Computed values

formula & symmetry & functional & net magnetic moment μ [Bohr magnetons per atom] \\
\hline
TlFeSe$_{2}$ & C2/m & r²SCAN+rVV10 & 0.0 \\